First-principles data

formula  symmetry  case  functional  remark  result
NiFe2Se4  -  (001) film, about 10 Å thick, with Te for the outermost Se  PBEsol  -  average nearest-neighbor distance 2.358 angstrom; thickness t measured between outermost atomic centres 10.42 angstrom; first-neighbor distance from a substitutional site to the film's host atoms 2.442 angstrom
Ba2SrFe3O9  P-3m1  -  PET-OMat-S (machine-learned potential)  -  bulk modulus B_0 119 GPa
VAl4O7  Cmcm  -  mTASK  -  max. atomic spin moment m_s 2.819 μ_B
LaNiBi  F-43m  -  rMS-RPBEl  doubtful: it includes the strain energy of another functional's geometry  formation energy per atom -0.72 eV atom⁻¹
Pd5AuAl6  P2/m  In substituting for Pd (site 2 of 3), 1 in 20  r2SCAN+SOC  -  N(E) within ~0.4 eV of E_F 0.242 states/eV per atom
Sr3YAu4Al4  Pm  -  r2SCAN  -  calculated density 7.554 g/cm^3; average nearest-neighbor distance 2.826 angstrom; cell length a 7.575 angstrom; lattice parameter b 4.627 angstrom; unit-cell edge length c 7.825 angstrom; lattice angle β of the conventional cell 90.51 °
SrAg2Al2  P4/nmm  (110) surface, 4.4 Å film  HSE12s  -  theoretical band gap 0.00 eV
FrAlPo2  C2/c  -  PET-MAD-S 1.6 (machine-learned potential)  doubtful: it relaxed to a cell whose proportions differ from the given one's by over 8%  lowest optical phonon frequency at Γ (imaginary shown as negative) 26.92 cm^-1
Ni5AlAs  P4/mmm  -  PBEsol  -  volume per atom 11.7 A^3/atom
Sr2NiRu3Ge4  C222  -  r2SCAN  -  formation energy per atom -0.55 eV atom⁻¹
fcc Fe  Fm-3m  Au substituting for Fe, 1 in 27  r2SCAN  -  substitution energy E_sub 0.25 eV
YAlCO  R-3m  (11-20) surface, 5.2 Å film  LDA  -  electron affinity (EA) 3.26 eV
ScCo4Al3  P4/mmm  neutral point defect V_Sc, 32-atom cell  PBEsol  -  N(E) within ~0.4 eV of E_F 0.518 states/eV per atom
LaAu2Ag2  I4/mmm  (100) surface, 4.0 Å film  LDA  -  work function 4.36 eV
HfTi4NbN6  P4mm  neutral Nb-on-Ti antisite (site 1 of 4), 48-atom cell  HSE06  -  N(E) within ~0.4 eV of E_F 0.320 states/eV per atom
UPO4Cl(001) slab  Cmcm  3.5 Å film  PBEsol  -  magnetic moment per atom 0.29 μB/atom
Mn2PtPd  Pmmm  -  PET-OMat-S (machine-learned potential)  not the ground state  volume per atom 15.1 A^3/atom
PdNi2Sn  P4/mmm  point defect In_Sn, 25% In  HSE06  -  N(E) within ~0.4 eV of E_F 0.558 states/eV per atom
Co2AlSi2  P-3m1  (10-10) surface, 6.7 Å film  HSE06  -  N(E) within ~0.2 eV of E_F 0.316 states/eV per atom
MnP-type NiSi  Pnma  -  r2SCAN  -  N(E) within ~0.2 eV of E_F 0.265 states/eV per atom
Bi5SbS4Te5  P1  -  rVV10  -  cell length a 4.300 angstrom; lattice parameter b 10.32 angstrom; unit-cell edge length c 11.35 angstrom
Sc2FePt  Fm-3m  neutral Fe vacancy, 32-atom cell  r2SCAN  doubtful  total magnetic moment per cell 4.053 μ_B
Sc2O  -  (101) thin film, about 12 Å thick  PBEsol  -  theoretical band gap 0.00 eV
Rb3NbSe3Te  R3m  neutral point defect V_Nb, 32-atom cell, from the pure elements  r2SCAN  -  E_form 4.22 eV